Computed values

r²SCAN predicts that the (100) surface of BaIrCu (C2/m) (10.6 Å film) has a mean density of states in a window of roughly ±0.2 eV centred on EF of 0.524 states/eV per atom.
PBEsol gives Mn4AlGa3Ge4 (I4mm) a mean density of states in a window of roughly ±0.4 eV centred on EF of 0.563 states/eV per atom, a spin polarization around the Fermi energy of -42.29 %, a Hill shear modulus of 63.41 GPa, an E_Hill of 164.7 GPa, a maximum zone-centre phonon frequency ω_max of the modelled cell of 348.7 1/cm and a maximum local spin moment of 1.707 Bohr magnetons.